{"compound": "gaseous Bi(OtBu)3", "system": "name: tris(tert-butoxo)bismuth", "method": "G0W0@ωB97X-D3(BJ)//ωB97X-D3(BJ)", "remark": "not checked against measurements", "binding energy of occupied level 2 (counted from the highest, with levels of like energy grouped) [eV]": 9.4, "binding energy of occupied level 3 (counted from the highest, with levels of like energy grouped) [eV]": 9.8, "binding energy of occupied level 4 (counted from the highest, with levels of like energy grouped) [eV]": 10.1, "binding energy of occupied level 5 (counted from the highest, with levels of like energy grouped) [eV]": 10.4, "binding energy of occupied level 6 (counted from the highest, with levels of like energy grouped) [eV]": 12.0, "binding energy of occupied level 7 (counted from the highest, with levels of like energy grouped) [eV]": 12.3}
{"compound": "amorphous In2O3", "system": "In atom (bonded to 6 O; 3.16 Å from the defect) at an O vacancy holding two H (charge +2; as one H on metal and a hydroxyl; the missing O was bonded to 3 In; nearest metals In at 2.2 Å, In at 2.3 Å, In at 2.4 Å, In at 3.2 Å and In at 3.2 Å)", "method": "r²SCAN", "remark": "not checked against measurements; a learned potential made the glass; without the cell's charged background, about 0.2 eV higher per unit of positive charge; with the core hole its sign may differ", "initial-state In 1s binding-energy shift (relative to its element's mean in the defect-free film) [eV]": 0.07, "initial-state In 1s binding-energy shift (relative to the same atom without the defect) [eV]": 0.00}
{"compound": "gas-phase dissociative ionization e⁻ + RuH(iPr-amd)(CO)2 → RuH(iPr-amd)(CO)⁺ + CO + 2 e⁻", "system": "iPr-amd: N,N'-diisopropylacetamidinato", "method": "PBE0-D3(BJ)//ωB97X-D3(BJ)", "remark": "not checked against measurements", "thermochemical threshold energy at 0 K [eV]": 8.91}
{"compound": "monoclinic HfO₂", "system": "In substitutional on Hf neighboring a Ti substitutional on Hf, q = -1", "method": "r²SCAN", "Bader charge of O (one atom 0.7 Å from the defect's centre) [e]": -1.19, "Bader charge of O (one atom 2.3 Å from the defect's centre) [e]": -1.25, "Bader charge of O (one atom 2.4 Å from the defect's centre, the lower in value of 2 sorts there) [e]": -1.33, "Bader charge of O (one atom 2.4 Å from the defect's centre, the higher in value of 2 sorts there) [e]": -1.24, "Bader charge of O (mean over 2 atoms 2.9 Å from the defect's centre) [e]": -1.31, "Bader charge of O (one atom 3.0 Å from the defect's centre) [e]": -1.29}
{"compound": "a shorted capacitor of wurtzite Al0.67Sc0.33N (0001) between Pt(111) electrodes", "system": "8 cation planes thick, ordered alloy with zigzag chains of the rarer cation, fcc Pt strained to fit the film, abrupt single-domain model, polarized from bottom to top, with one N vacancy in the outermost layer at the bottom interface, one per 55 Å², neutral cell", "method": "r2SCAN+rVV10", "remark": "not checked against measurements", "distance from the emptied site to the nearest Sc (after relaxation) [Å]": 2.20, "distance from the emptied site to the nearest Pt (after relaxation) [Å]": 1.39, "distance from the emptied site to the nearest N (after relaxation) [Å]": 2.84, "distance from the emptied site to the nearest Al (after relaxation) [Å]": 1.84}
{"compound": "an extra Ag atom in hydrogenated amorphous carbon (a-C:H) with 36% H", "system": "Fermi level at mid-gap", "method": "r²SCAN", "remark": "not checked against measurements; the glass is a bond-switching model; charge or spin leaves the guest in some cells", "most stable charge state [e]": 0.00}
{"compound": "SiO₂-on-silicon system with (110) substrate orientation", "system": "O atom (bonded to 2 Si at 1.60 to 1.72 Å with an angle of 138°; 3.4 Å from the defect's centre; 0.1 Å into the amorphous SiO2 from the interface) at interstitial H (charge -1; 2.6 Å into the Si from the interface) in a stack", "method": "HSE06 ΔSCF", "remark": "atoms' shifts narrowly missed their lab check; one small model of the interface", "core-level O 1s binding-energy shift (relative to the mean line inside the amorphous SiO2 without the defect) [eV]": -2.33}
{"compound": "hydroxyl-terminated hexagonal La₂O₃(0001) with a surface OH density of 10.0 nm⁻²", "system": "surface O atom (bonded to 5 La; 3.3 Å below the adsorbate-free surface's top heavy atom) beside the adsorbed product of the step O-H* + AlMe3 → O-AlMe2* + CH4, θ = 0.83 nm⁻²", "method": "PBEsol ΔSCF on r2SCAN+rVV10 geometries", "remark": "its lab check passed, but had no case like this; one of several forms of this termination; the surface is metastable, as it has a lower form; the product may have lower forms; a little less sure, as it converged slowly", "core-level O 1s binding energy (from the vacuum level of the adsorbate-free surface, calibrated to one measured line) [eV]": 531.89}
{"compound": "monoclinic HfO₂(001) sandwiched between Ti₃AlC(001) electrodes", "system": "C atom (bonded to 6 Ti at 2.01 to 2.16 Å; 4.1 Å from the defect's centre; 2.0 Å into the electrode from the electrode's outer plane) at F on C's site (2.1 Å into the electrode from the electrode's outer plane) in a stack", "method": "LAK ΔSCF on r2SCAN geometries", "remark": "atoms' shifts narrowly missed their lab check; one small model of the interface; includes a wider rearrangement of the stack; the stack's own moments are left out", "core-level C 1s binding-energy shift (relative to the same atom without the defect) [eV]": 0.08}
{"compound": "YAG (Al₅Y₃O₁₂)", "system": "Re substitutional on Al, substitutional site 16a, coordination number 6 with O ligands, mean bond length at the site 1.92 Å", "method": "DD-RSH-CAM", "emission width at 300 K (electron capture at charge +2) [eV]": 0.83}
{"compound": "the reactant complex of the gas-phase oxidative addition NbCp(CO)3 + CH3OH → NbH(CH3O)Cp(CO)3", "system": "singlet", "method": "ωB97X-D3(BJ)", "O-H distance (bond that the reaction breaks) [Å]": 0.96, "O-H Mayer bond order (bond that the reaction breaks)": 0.94, "Nb-O distance (bond that the reaction forms) [Å]": 2.33, "Nb-O Mayer bond order (bond that the reaction forms)": 0.27, "Nb-H distance (bond that the reaction forms) [Å]": 2.85, "Nb-H Mayer bond order (bond that the reaction forms)": 0.03}
{"compound": "gaseous SiH3(Me-amd)", "system": "name: (N,N'-dimethylacetamidinato)silane", "method": "binary-encounter-Bethe (BEB) theory on G0W0 levels//ωB97X-D3(BJ)", "remark": "not checked against measurements", "electron-impact ionization rate coefficient (Maxwellian electrons, kT = 2 eV) [m³/s]": 5.8e-16, "electron-impact ionization rate coefficient (Maxwellian electrons, kT = 3 eV) [m³/s]": 4.3e-15, "electron-impact ionization rate coefficient (Maxwellian electrons, kT = 5 eV) [m³/s]": 2.7e-14, "electron-impact ionization rate coefficient (Maxwellian electrons, kT = 10 eV) [m³/s]": 1.4e-13}